formula	space group	system	functional	remark	isotropic ²⁹Si hyperfine coupling a [MHz]	axial ²⁹Si hyperfine coupling b (A∥ = a + 2b) [MHz]
4H-silicon carbide	P63mc	defect pair of vanadium on the silicon site and phosphorus on the silicon site, 4H polytype, charge 0, spin 1, on the quasi-cubic site of Si and the quasi-cubic site of Si, about C1 symmetry, nucleus: Si with 4 C at 1.84 to 1.90 Å, 3.09 Å from the atom with the most spin	HSE06	the isotropic part lacks core polarization	-17.5	-0.87